Computed values

With LDA, we obtain for GaI3O9 (P63) an effective mass of electrons of 0.77 mₑ.

With r²SCAN, we obtain for PbSi5N8 (R-3m) (+1.5% biaxial strain in the (0001) plane) a total energy per atom referenced to zero strain of 8.481 meV per atom and a mean in-plane stress (negative in compression) of 9.397 GPa.